{"formula": "orthorhombic cesium mercury sulfide (Cs₂Hg₃S₄)", "sg": "Ibam", "lab value": "band gap = 2.81 eV (direct)", "xc": "AM05", "computed direct band gap [eV]": 1.87}
{"formula": "MnSiO₃ clinopyroxene", "xc": "r2SCAN0", "computed direct band gap [eV]": 5.47}
{"formula": "monoclinic Ba₆BiB₃S₁₂", "sg": "P2₁/c", "xc": "HSEsol", "computed direct band gap [eV]": 3.38}
{"formula": "spinel CdIn₂S₄", "lab value": "smallest direct gap = 2.62 eV (300 K, absorption)", "xc": "r2SCAN+rVV10", "computed direct band gap [eV]": 1.94}